Simulation summary

Si-doped polar orthorhombic Hf$_{0.25}$Zr$_{0.75}$O$_{2}$ (Pca2₁) with Si on 6.25% of cation sites (fully relaxed at zero stress, one Zr$_{23}$Hf$_{7}$Si$_{2}$O$_{64}$ special quasirandom structure, uniform switching path that exchanges the polar and spacer layers) was studied in r2SCAN+rVV10 (remark: not checked against measurements; a more distorted form of the stress-free polar phase is lower), where its activation barrier for ferroelectric switching equals 14.4 meV per formula unit, its relative energy of the reversed state (initial state = 0, dopants not redistributed) equals -4.0 meV per formula unit and its half the switched polarization along c equals 39.5 μC/cm².
Within ωB97M-V/SMD//B3LYP-D4, the aqueous cleavage of the Si-H bond of Si(SiH3)3-H (a cluster model of silicon) by F⁻ (1 further explicit water, etchant at 1 mol/L, associative path) (remark: this method missed its lab check; with so few waters the separated reactants lie too high, so the etchant seems too reactive) is found to have a Gibbs free energy of the reactant complex relative to the separated reactants at 25 °C of 16.1 kJ mol⁻¹, a Gibbs free energy change at 25 °C from the separated reactants to transition state 1 (Si-F bond-forming step) of 24.2 kJ mol⁻¹, a ΔG(INT) vs. separated reactants (adduct, 25 °C) of 12.4 kJ mol⁻¹, a relative Gibbs energy of TS2 (Si-H cleavage and H transfer, 25 °C, separated reactants = 0) of 71.7 kJ mol⁻¹ and a relative Gibbs energy of the post-reaction complex (25 °C, separated reactants as zero) of -39.7 kJ mol⁻¹.
the gas-phase dissociation NiMe2(tmeda)⁺ → NiMe(tmeda) + CH3⁺ (tmeda: tetramethylethylenediamine) was studied in ωB97M-V//ωB97X-D3(BJ) (remark: not checked against measurements), where its dissociation energy (T = 0 K) equals 5.91 eV.
A C atom (bonded to 3 H and N; C-N 1.44 Å; one of 6 alike) of intact adsorbed Zr(NMe2)4 on Si(100)-(2×1):F with F–Si–Si–F dimers (at a coverage of 0.85/nm²) was studied in r2SCAN+rVV10 (remark: at best metastable, as a reacted form is lower), where its shortest C-H bond distance equals 1.09 Å, its d$_{max}$(C–H) equals 1.10 Å and its height above the topmost non-hydrogen atom of the adsorbate-free surface equals 4.3 Å.
a freestanding (101)-oriented Hf$_{0.5}$Zr$_{0.5}$O$_{2}$ thin film 8 cation layers thick, cut from the ferroelectric orthorhombic Pca2_1 phase (polar c axis, alternating Hf and Zr planes, 1 O adsorbed as peroxide on each surface per 37 Å² cell) was studied in r2SCAN+rVV10 (remark: not checked against measurements; it may have no barrier to the lower form; only metastable), where its percent change in the distance between cation planes 1 and 2 with respect to the bulk (counting from the positively polarized surface) equals -25.0 %, its percent change in the distance between cation planes 2 and 3 with respect to the bulk (counting from the positively polarized surface) equals 13.5 %, its percent change in the distance between cation planes 3 and 4 with respect to the bulk (counting from the positively polarized surface) equals -6.0 %, its percent change in the distance between cation planes 4 and 5 with respect to the bulk (counting from the positively polarized surface) equals 1.1 %, its percent change in the distance between cation planes 5 and 6 with respect to the bulk (counting from the positively polarized surface) equals 1.0 % and its percent change in the distance between cation planes 6 and 7 with respect to the bulk (counting from the positively polarized surface) equals 4.2 %.
a single Mg adatom on Cu(110) was studied in transition-state theory on RPBE with r2SCAN+rVV10's prefactor (remark: the same calculation in r2SCAN+rVV10 missed its lab check on barriers; the prefactor is assumed, and may be tenfold off), where its per-path rate constant for adatom exchange with a surface atom at 25 °C equals 9.1e+08 s⁻¹, its per-path rate constant for adatom exchange with a surface atom at 100 °C equals 4.5e+09 s⁻¹, its per-path rate constant for adatom exchange with a surface atom at 250 °C equals 2.8e+10 s⁻¹ and its per-path rate constant for adatom exchange with a surface atom at 400 °C equals 7.8e+10 s⁻¹.
Within rev-vdW-DF2//r2SCAN+rVV10, SiH(NMe2)3 adsorbed on bare bixbyite In2O3(111) (non-dissociative adsorption, θ = 0.56 nm⁻²) (remark: not checked against measurements; at best metastable, as a reacted form is lower in r2SCAN+rVV10) is found to have an adsorption energy, negative when adsorption is favourable of -1.33 eV.
Vac$_{\mathrm{O}}$ in quartz-type germanium dioxide (overall spin moment 1 μB when the defect charge is +1, 0 μB when it is 0, metastable arrangement when it is 0) was studied in HISS (remark: one charge is never the lowest (negative U); such values missed their lab check), where its vertical emission energy for radiative electron capture at charge state +1 equals 0.94 eV, its vertical optical transition energy for electron ionization at q = 0 equals 3.90 eV, its vertical transition energy for radiative hole capture, initial charge state 0 equals 3.01 eV and its Franck-Condon photoionization energy for hole release from charge +1 equals 5.97 eV.
Within PBEsol, aluminum diffusion along the (10$\bar{1}$1)[1$\bar{2}$10] symmetric tilt grain boundary in hexagonal close-packed ruthenium (remark: the same calculation in r2SCAN missed its lab check) is found to have a ΔE$_{sub}$ of Al relative to the most stable Al state there of 0.00 eV and an energy of the Al_Ru–V_Ru pair relative to the most stable Al state there of 2.09 eV.
Within rev-vdW-DF2 on r2SCAN+rVV10 geometries, one H2 molecule in Na$_{2}$Si$_{2}$O$_{5}$ in the amorphous state (at one cell's bottleneck, in a ring of 2 Na, 5 Si and 7 O atoms, centred 1.1 Å from the nearest atom of the undisturbed glass, closest contact H to O 2.15 Å) (remark: not checked against measurements; a learned potential made the glass; bonds of the glass change; one of the path's saddles is unconfirmed, so the barrier may be too low) is found to have a permeation energy barrier ΔE$_{perm}$ (top of the easiest pathway through the glass, with the free gas as zero) of 0.48 eV and a migration energy E$_{m}$ (deepest site to the peak of the lowest-barrier path across the glass) of 0.59 eV.
interstitially dissolved H in the subsurface region of TiSi(210) terminated by Si and Ti (axes b < c < a, 1.0 H atoms/nm², most stable site up to 2.15 Å deep) was studied in rev-vdW-DF2, where its h_H above the clean-surface top atomic plane equals -1.73 Å, its nearest-neighbor H–Ti distance equals 1.91 Å and its Bader net atomic charge Q(H) equals -0.55 e.
Within rev-vdW-DF2, CH$_{3}$CNC(CH)CH$_{2}$* → CH$_{2}$C(CH)N* + CH$_{3}$C* on the Al/Cu-terminated θ-CuAl$_{2}$(101) surface (remark: not checked against measurements) is found to have a reaction energy E$_{rxn}$, non-interacting separate adsorbates of -0.60 eV.
the reaction HI* → H* + I* on Si-terminated PtSi(011) (axes b < a < c) precovered with 6.3 I per nm² (slab cell with a surface area of 1.58 nm²) was studied in rev-vdW-DF2 (remark: not checked against measurements; the surface itself rearranges), where its reaction energy E$_{rxn}$, non-interacting separate adsorbates equals 0.02 eV.
Within PBEsol, S on As's site next to a vacancy of As in zinc-blende GaAs (F-43m) (in the lowest form on its migration path) (remark: a rival form or path lies close; the same calculation in r2SCAN missed its lab check) is found to have a lowest of the three principal elastic dipole components, charge -2, Fermi level pinned to the VBM (positive = lattice dilation) of -15.4 eV, a P$_{2}$ (principal elastic dipole components ordered P$_{1}$ ≤ P$_{2}$ ≤ P$_{3}$, positive = expansive), q = -2, E$_{F}$ = E$_{VBM}$ of -4.2 eV and a highest elastic dipole principal value for the defect with charge -2, Fermi level at the top of the valence band (expansion positive) of -0.6 eV.
the [As(C$_{2}$H$_{4}$NO$_{2}$)$_{2}$(OH)] species in an aqueous medium (seesaw, singlet, ligand bound by 2 amine N and 1 carboxyl O; ligand, in any protonation state: glycinate) was studied in ωB97M-V/SMD//B3LYP-D4 with no outer waters, where its highest occupied orbital eigenvalue ε$_{H}$ equals -9.588 eV, its orbital energy of the possibly diffuse LUMO equals 0.958 eV, its ΔE$_{solv}$ (continuum model) equals -216.6 kJ mol⁻¹ and its total dipole μ$_{tot}$ equals 20.46 D.
Within r2SCAN, cubic rocksalt (B1) GaN with beryllium and germanium substituting 12.5% and 12.5% of the cations, respectively (zero stress, one Ga$_{36}$Be$_{6}$Ge$_{6}$N$_{48}$ special quasirandom structure (SQS)) (remark: the same calculation in r2SCAN+rVV10 missed its lab check) is found to have an energy referenced to the wurtzite polymorph of 907.9 meV per formula unit.